First-principles data

* monoclinic nickel metasilicate (NiSiO3) (C2/c, monoclinic): BEEF-vdW harmonic mean of the directional hole effective masses 2.322 m₀, maximum local spin moment 1.634 μB
* Ta2Mn3Ge (R-3m), neutral Mn vacancy, 24-atom cell: MGGAC DOS within ~0.4 eV of EF 0.815 states/eV per atom, spin polarization around the Fermi energy 3.87 %, cell spin magnetic moment 20.02 μB, maximum local spin moment 2.772 μB